DFT results

| compound | space group | functional | result |
|---|---|---|---|
| TiNbCrMn | F-43m | r²SCAN | reflectance at a wavelength of 450 nm 56 %; reflectance at a wavelength of 550 nm 56 %; reflectance at a wavelength of 633 nm 54 %; reflectance at a wavelength of 650 nm 53 % |
| CuNi$_{9}$O$_{10}$ | P-1 | r2SCAN+U | average Bader volume of Cu 8.4 Å^3; average Bader volume of Ni 8.3 Å^3; average Bader volume of O 10.0 Å^3 |
| Sc$_{6}$VBi$_{2}$ | P-62m | r²SCAN | DOS at the Fermi level (SOC included) 0.61 per eV per atom |
| Ni$_{2}$MnSe$_{3}$ | P2$_{1}$/m | r2SCAN+rVV10 | electronic DOS at the Fermi energy 0.53 per eV per atom |
| Ag$_{5}$Au$_{2}$Ga$_{2}$ | C2/m | r²SCAN | stiffness matrix element C$_{44}$ 35.9 GPa; stiffness matrix element C$_{55}$ 16.7 GPa; stiffness matrix element C$_{66}$ 38.0 GPa; stiffness matrix element C$_{15}$ -15.6 GPa; stiffness matrix element C$_{25}$ 1.0 GPa; stiffness matrix element C$_{35}$ -4.4 GPa |
| Lu5Ge3C | P63/mcm | r²SCAN | average Bader volume of Lu 15.3 Å^3; average Bader volume of Ge 30.5 Å^3; average Bader volume of C 16.4 Å^3 |
| Mg$_{2}$ZnAl$_{9}$ | P4/mmm | r²SCAN | electronic DOS at the Fermi energy 0.36 per eV per atom |
| Li$_{2}$MnRhO$_{6}$ | C2 | r²SCAN | electron mass parallel to the b-axis 5.5 m0; m$_{e}$* (12° from [100]) 8.1 m0; electron effective mass m$_{e}$* at 12° from the (001) normal 20 m0 |
| SnBiP$_{2}$ | R-3m | r²SCAN | shear modulus μ 41.4 GPa; E 105 GPa; Poisson's ratio (μ) 0.27; volumetric mass density 7.05 g/cm^3; K 77.8 GPa; universal anisotropy index A^U 0.74 |
| TiMoSn4 | I4/mcm | r²SCAN | stiffness matrix element C$_{11}$ 187 GPa; stiffness matrix element C$_{12}$ 54.0 GPa; stiffness matrix element C$_{13}$ 62.6 GPa; stiffness matrix element C$_{33}$ 219 GPa; stiffness matrix element C$_{44}$ 56.0 GPa; stiffness matrix element C$_{66}$ 74.5 GPa |
| Sr2ScZn3Sn4 | P-4m2 | r²SCAN | Sr 4d projected DOS at the Fermi level (states/eV per Sr atom) 0.31; Sc 3d projected DOS at the Fermi level (states/eV per Sc atom) 1.15; Zn 3d projected DOS at the Fermi level (states/eV per Zn atom) 0.007; Sn 5s projected DOS at the Fermi level (states/eV per Sn atom) 0.048; Sn 5p projected DOS at the Fermi level (states/eV per Sn atom) 0.20 |
| LaCu$_{3}$Si | Cmcm | r²SCAN | La 5d projected DOS at the Fermi level (states/eV per La atom) 0.76; La 4f projected DOS at the Fermi level (states/eV per La atom) 0.074; Cu 3d projected DOS at the Fermi level (states/eV per Cu atom) 0.12; Si 3p projected DOS at the Fermi level (states/eV per Si atom) 0.53 |